Simulation summary

reaction [Ag(H2O)5]⁺ + NO3⁻ ⇌ [Ag(NO3)(H2O)3] + 2 H2O in aqueous solution, ligand, in any protonation state: nitrate | ωB97M-V/C-PCM//B3LYP-D4 with no outer waters (remark: the same calculation in ωB97M-V/SMD missed its lab check; a structure keeps a stray imaginary mode) | log10 K_assoc at T = 25 °C: 1.2
the aqueous equilibrium [In(H2O)6]³⁺ + CH2N5⁻ ⇌ [In(CH3N5)(OH)(H2O)4]²⁺ + H2O, ligand, in any protonation state: 5-aminotetrazolate | LC-ωPBE-D3(BJ)/SMD//B3LYP-D4 with no outer waters (remark: the same calculation in ωB97M-V/SMD missed its lab check; the method's mean absolute error on like measurements is 8.8 log units) | log10 K_assoc at T = 25 °C: 13.8
aqueous binding of C2H2O2S²⁻ to [Co(H2O)6]²⁺ yielding [Co(C2H2O2S)(H2O)4] + 2 H2O, ligand, in any protonation state: thioglycolate | LC-ωPBE-D3(BJ)/SMD//B3LYP-D4 with no outer waters (remark: the same calculation in ωB97M-V/SMD missed its lab check; the method's mean absolute error on like measurements is 8.8 log units) | log10 K_assoc at T = 25 °C: 23.9
[La(H2O)9]³⁺(aq) + NH2OH(aq) ⇌ [La(NH2OH)(H2O)7]³⁺(aq) + 2 H2O, ligand, in any protonation state: hydroxylamine | r2SCAN-D4/SMD//B3LYP-D4 with no outer waters (remark: the same calculation in ωB97M-V/SMD missed its lab check; the method's mean absolute error on like measurements is 8.8 log units) | log10 K_assoc at T = 25 °C: -1.4
complex formation step NH3 + [Ga(NH3)4(H2O)2]³⁺ ⇌ [Ga(NH3)5(H2O)]³⁺ + H2O in aqueous medium | ωB97M-V/C-PCM//B3LYP-D4 with no outer waters (remark: the same calculation in ωB97M-V/SMD missed its lab check) | log10 K_assoc at T = 25 °C: 6.3
[Mn(NH3)3(H2O)3]^2+ + NH3 <=> [Mn(NH3)4(H2O)2]^2+ + H2O (aqueous) | LC-ωPBE-D3(BJ)/SMD//B3LYP-D4 with no outer waters (remark: the same calculation in ωB97M-V/SMD missed its lab check; the method's mean absolute error on like measurements is 8.8 log units) | log10 K_assoc at T = 25 °C: 3.2
formation of the neutral aqueous complex [GaF3(H2O)3] from [GaF2(H2O)4]⁺ and F⁻ with release of H2O | r2SCAN-D4/SMD//B3LYP-D4 with 12 explicit outer waters (remark: the same calculation in ωB97M-V/SMD missed its lab check; the method's mean absolute error on like measurements is 1.9 log units) | log10 K_assoc at T = 25 °C: 3.1
complex formation step NH3 + [Y(H2O)8]³⁺ ⇌ [Y(NH3)(H2O)7]³⁺ + H2O in aqueous medium | r2SCAN-D4/SMD//B3LYP-D4 with no outer waters (remark: the same calculation in ωB97M-V/SMD missed its lab check; the method's mean absolute error on like measurements is 8.8 log units) | log10 K_assoc at T = 25 °C: 1.6
the aqueous equilibrium [Cu(H2O)4]⁺ + C4H5NO4²⁻ ⇌ [Cu(C4H5NO4)(H2O)]⁻ + 3 H2O, ligand, in any protonation state: iminodiacetate | DLPNO-CCSD(T)/CBS//B3LYP-D4 plus ωB97M-V/SMD solvation with no outer waters (remark: the same calculation in ωB97M-V/SMD missed its lab check; the method's mean absolute error on like measurements is 9.5 log units) | log10 K_assoc at T = 25 °C: 13.9
solution-phase equilibrium C4H4NO2⁻ + [Ni(H2O)6]²⁺ ⇌ [Ni(C4H4NO2)(H2O)5]⁺ + H2O (solvent: water), ligand, in any protonation state: succinimidate | ωB97M-V/C-PCM//B3LYP-D4 with no outer waters (remark: the same calculation in ωB97M-V/SMD missed its lab check) | log10 K_assoc at T = 25 °C: 16.7
aqueous complexation reaction [Ga(H2O)6]³⁺ + C2H2N3⁻ = [Ga(C2H3N3)(OH)(H2O)4]²⁺ + H2O, ligand, in any protonation state: 1,2,3-triazole | PBE0-D3(BJ)/SMD//B3LYP-D4 with 12 explicit outer waters (remark: the same calculation in ωB97M-V/SMD missed its lab check; the method's mean absolute error on like measurements is 2.2 log units) | log10 K_assoc at T = 25 °C: 7.2
aqueous-phase equilibrium with reactants [Cu(H2O)4]⁺ + C3H4N2 and products [Cu(C3H4N2)(H2O)2]⁺ + 2 H2O, ligand, in any protonation state: imidazole | r2SCAN-D4/SMD//B3LYP-D4 with no outer waters (remark: the same calculation in ωB97M-V/SMD missed its lab check; the method's mean absolute error on like measurements is 8.8 log units) | log10 K_assoc at T = 25 °C: 9.1
solution-phase equilibrium H2PO2⁻ + [Ni(H2O)6]²⁺ ⇌ [Ni(H2PO2)(H2O)5]⁺ + H2O (solvent: water), ligand, in any protonation state: hypophosphite | ωB97M-V/SMD//B3LYP-D4 with no outer waters (remark: this method missed its lab check; the method's mean absolute error on like measurements is 8.1 log units) | log10 K_assoc at T = 25 °C: 6.6 | standard Gibbs free energy of reaction at 25 °C: -37.9 kJ mol⁻¹
reaction [Fe(CN)2(H2O)4]⁺ + CN⁻ ⇌ [Fe(CN)3(H2O)3] + H2O in water, ligand, in any protonation state: cyanide | ωB97M-V/SMD//B3LYP-D4 with 12 explicit outer waters (remark: this method missed its lab check; the method's mean absolute error on like measurements is 1.8 log units) | log10 K_assoc at T = 25 °C: 11.0 | standard Gibbs free energy of reaction at 25 °C: -63.0 kJ mol⁻¹
the aqueous equilibrium [Ga(H2O)6]³⁺ + P2O7⁴⁻ ⇌ [Ga(HP2O7)(OH)(H2O)3]⁻ + 2 H2O, ligand, in any protonation state: pyrophosphate | r2SCAN-D4/SMD//B3LYP-D4 with 12 explicit outer waters (remark: the same calculation in ωB97M-V/SMD missed its lab check; the method's mean absolute error on like measurements is 1.9 log units) | log10 K_assoc at T = 25 °C: 15.0
reaction [MoF(H2O)5]²⁺(aq) + F⁻(aq) ⇌ [MoF2(H2O)4]⁺(aq) + H2O | r2SCAN-D4/SMD//B3LYP-D4 with 12 explicit outer waters (remark: the same calculation in ωB97M-V/SMD missed its lab check; the method's mean absolute error on like measurements is 1.9 log units) | log10 K_assoc at T = 25 °C: 2.7
reaction [SnCl2(H2O)2] + Cl⁻ ⇌ [SnCl3]⁻ + 2 H2O in aqueous solution | PBE0-D3(BJ)/SMD//B3LYP-D4 with no outer waters (remark: the same calculation in ωB97M-V/SMD missed its lab check; the method's mean absolute error on like measurements is 8.8 log units) | log10 K_assoc at T = 25 °C: 10.3
complex formation step CH4N2O + [In(H2O)6]³⁺ ⇌ [In(CH4N2O)(H2O)5]³⁺ + H2O in aqueous medium, ligand, in any protonation state: urea | ωB97M-V/SMD//B3LYP-D4 with 12 explicit outer waters plus a DLPNO-CCSD(T) correction found without them (remark: the same calculation in ωB97M-V/SMD missed its lab check; the method's mean absolute error on like measurements is 2.3 log units) | log10 K_assoc at T = 25 °C: 0.6
complex formation step NH2OH + [In(NH2OH)2(H2O)4]³⁺ ⇌ [In(NH2OH)3(H2O)3]³⁺ + H2O in aqueous medium, ligand, in any protonation state: hydroxylamine | ωB97M-V/SMD//B3LYP-D4 with no outer waters (remark: this method missed its lab check; the method's mean absolute error on like measurements is 8.1 log units) | log10 K_assoc at T = 25 °C: 2.8 | standard Gibbs free energy of reaction at 25 °C: -16.1 kJ mol⁻¹
anation of aqueous [CrF3(H2O)3] by F⁻ to give [CrF4(H2O)2]⁻ and H2O | ωB97M-V/SMD//B3LYP-D4 with no outer waters (remark: this method missed its lab check; the method's mean absolute error on like measurements is 8.1 log units; a structure keeps a stray imaginary mode) | log10 K_assoc at T = 25 °C: 15.4 | standard Gibbs free energy of reaction at 25 °C: -87.8 kJ mol⁻¹
the aqueous equilibrium [Sn(NH3)2(H2O)2]²⁺ + NH3 ⇌ [Sn(NH3)3(H2O)2]²⁺ | r2SCAN-D4/SMD//B3LYP-D4 with no outer waters (remark: the same calculation in ωB97M-V/SMD missed its lab check; the method's mean absolute error on like measurements is 8.8 log units) | log10 K_assoc at T = 25 °C: 3.7
the aqueous equilibrium [Cu(H2O)4]⁺ + NO2⁻ ⇌ [Cu(NO2)(H2O)3] + H2O, ligand, in any protonation state: nitrite | ωB97M-V/SMD//B3LYP-D4 with 12 explicit outer waters (remark: this method missed its lab check; the method's mean absolute error on like measurements is 1.8 log units) | log10 K_assoc at T = 25 °C: 2.6 | standard Gibbs free energy of reaction at 25 °C: -15.1 kJ mol⁻¹
SO4²⁻ binding to [Cr(H2O)6]³⁺ in water to give [Cr(SO4)(H2O)5]⁺ with release of H2O, ligand, in any protonation state: sulfate | r2SCAN-D4/SMD//B3LYP-D4 with 12 explicit outer waters (remark: the same calculation in ωB97M-V/SMD missed its lab check; the method's mean absolute error on like measurements is 1.9 log units; a structure keeps a stray imaginary mode) | log10 K_assoc at T = 25 °C: 7.0
reaction [TiF(H2O)5]³⁺ + F⁻ ⇌ [TiF2(H2O)4]²⁺ + H2O in aqueous solution | ωB97M-V/SMD//B3LYP-D4 with 12 explicit outer waters plus a DLPNO-CCSD(T) correction found without them (remark: the same calculation in ωB97M-V/SMD missed its lab check; the method's mean absolute error on like measurements is 2.3 log units) | log10 K_assoc at T = 25 °C: 13.0